Calculated properties

Q: What does DFT (r2SCAN) give for an O atom (bonded to 1 In, 1 Ga and 1 Zn; 2.81 Å from the defect) at interstitial H (charge -1; as H on metal; nearest metals Zn at 1.7 Å, In at 1.9 Å, Ga at 2.9 Å, Zn at 3.4 Å and Zn at 3.5 Å) in amorphous In-Ga-Zn-O (In:Ga:Zn = 1:1:2) (remark: not checked against measurements; a learned potential made the glass; usually not the lowest form at this charge; without the cell's charged background, about 0.2 eV higher per unit of positive charge; with the core hole its sign may differ)?
A: The initial-state O 1s core-level binding energy shift relative to the O average in the defect-free film is -0.02 eV and the O 1s binding energy shift in the initial-state approximation, relative to the same atom without the defect is -0.38 eV.

Task: estimate the DFT (r2SCAN) result for an O atom (bonded to 1 In, 1 Ga and 1 Zn; 3.98 Å from the defect) at interstitial H (charge +1; as a hydroxyl; nearest metals Zn at 2.4 Å, Zn at 2.4 Å, In at 2.6 Å, Zn at 2.7 Å and In at 2.9 Å) in amorphous InGaZnO4 generated with a cooling rate of 3 K/ps (remark: not checked against measurements; a learned potential made the glass; without the cell's charged background, about 0.2 eV higher per unit of positive charge; with the core hole its sign may differ).
Answer: initial-state O 1s core-level binding energy shift relative to the O average in the defect-free film 0.41 eV and O 1s binding energy shift in the initial-state approximation, relative to the same atom without the defect 0.03 eV